{"compound": "InAuNiSc", "space_group": "F-43m, No. 216", "method": "DFT (r2SCAN)", "C_abs/V of a small sphere in water (400–700 nm) [μm²/μm³]": 21, "C_abs/V of a small sphere in water (700–1350 nm) [μm²/μm³]": 6.2}